Calculated properties

Formula	Symmetry	Theory	Magnetic moment per atom [μB/atom]
La2Al	I4/mcm, #140	r2SCAN	0.00